Computed values

Within HSE06 on r²SCAN+rVV10 geometries, a slab model of the monoclinic ZrO<sub>2</sub> (001) surface (P21/c, free-standing, 8 cation layers) (without adsorbed species) (remark: not checked against measurements; the k-mesh can miss a band edge) is found to have an ionisation energy (mean of both faces) of 8.03 eV, an E<sub>ea</sub> averaged over the two sides of 3.00 eV and a computed band gap (counting any surface states) of 5.03 eV.
Within one-shot HSE06 on r²SCAN+rVV10 orbitals and geometries, a slab model of the monoclinic Hf<sub>0.5</sub>Zr<sub>0.5</sub>O<sub>2</sub> (001) surface (P21/c, free-standing, 5 cation layers) (Hf/Zr/Hf/Zr plane sequence, bare faces) (remark: this method missed its lab check; the k-mesh can miss a band edge) is found to have an E<sub>vac</sub> − E<sub>VBM</sub>(bulk) on the side with the higher vacuum level of 8.46 eV and a bulk-based ionization potential (IP) of the surface with lower E<sub>vac</sub> of 8.39 eV.
Within r²SCAN+rVV10, a substrate-free film with 8 layers of cations cut parallel to (-201) from a theta-phase Al<sub>2</sub>O<sub>3</sub> crystal (C2/m) (Miller indices referred to a 11.8 × 2.9 × 5.6 Å cell, clean surface) (remark: not checked against measurements; the k-mesh can miss a band edge) is found to have an ionisation energy (mean of both faces) of 7.93 eV, an E<sub>ea</sub> averaged over the two sides of 2.84 eV and a computed band gap (counting any surface states) of 5.10 eV.
a slab model of the monoclinic HfO<sub>2</sub> (011) surface (P21/c, free-standing, 8 cation layers) (after adsorption of 1 HCl per 37 Å² on each of the two surfaces) was studied in one-shot HSE06 on r²SCAN+rVV10 orbitals and geometries (remark: not checked against measurements; sensitive to the arrangement of H; the k-mesh can miss a band edge), where its ionisation energy (mean of both faces) equals 8.73 eV, its E<sub>ea</sub> averaged over the two sides equals 2.84 eV and its computed band gap (counting any surface states) equals 5.89 eV.